DFT results

| Formula | Space group | System | Method | Remark | Result |
|---|---|---|---|---|---|
| rhombohedral Sn2Pd4MgSr | R-3m | - | r2SCAN | - | calculated bandgap 0.0 eV |
| hexagonal ScI3 | P63/m | started as P63/m | rVV10 | - | calculated direct band gap 1.567 eV |
| monoclinic GaAl2Ir3Sr3Ba3 | Cm | +0.8% uniaxial strain along [010] | HSE06 | - | mean density of states in a window of roughly ±0.4 eV centred on EF 0.659 states/eV per atom; strain energy Es 0.294 meV per atom; uniaxial normal stress (compression negative) 0.346 GPa |
| rhombohedral C3H12GaN | R3m | at 4 GPa | rVV10 | doubtful | directionally averaged hole effective mass (harmonic mean) 1.341 m_e |
| tetragonal FeCuLuBaO5 | P4mm | - | sX-LDA | not the ground state | maximum spin magnetic moment on a single atom 4.445 μB |
| cubic SnMgF6 | Fm-3m | on the lattice of MgTiF6 | HSE06 | - | calculated bandgap 8.0 eV |
| rhombohedral ScRbSSe | R3m | - | PBEsol | - | atomic volume 25 Å3/atom |
| W4SO7 | R3 | - | r2SCAN | - | mean density of states in a window of roughly ±0.4 eV centred on EF 0.454 states/eV per atom |
| tetragonal W7BaO9 | P4/mmm | on the lattice of BaNb7O9 | HSE06 | - | mean density of states in a window of roughly ±0.4 eV centred on EF 0.464 states/eV per atom |
| rhombohedral Ti2BiNaO6 | R3 | - | mBJ | - | average electron effective mass 1.74 m_e |
| orthorhombic BaSiO3 | P212121 | - | LDA | - | calculated bandgap 4.5 eV |
| tetragonal AgPdSrAsSb | P4/nmm | - | MS-B86bl | - | mean density of states in a window of roughly ±0.2 eV centred on EF 0.405 states/eV per atom |
| Al2Ge2TeSe | P2/m | - | r²SCAN+rVV10 | - | directionally averaged hole effective mass (harmonic mean) 0.338 m_e |
| trigonal PdCo4Ni | P3m1 | - | PET-OMat-S (machine-learned potential) | - | stiffness matrix element C44 65.34 GPa; Poisson's ratio νH in the Hill approximation 0.300; longitudinal sound velocity vl (polycrystalline) 5.540 km/s; polycrystalline transverse sound velocity 2.959 km/s; ΘD (elastic) 433.2 K |
| WCu5 | Amm2 | -4.5% biaxial strain in the (100) plane | r2SCAN | - | mean density of states in a window of roughly ±0.2 eV centred on EF 0.492 states/eV per atom; strain energy Es 67.38 meV per atom; mean biaxial stress (tension positive) -21.19 GPa |
| CrRuFe2 | P4/mmm | +0.8% uniaxial strain along [110] | PBEsol | doubtful | atomic volume 11 Å3/atom |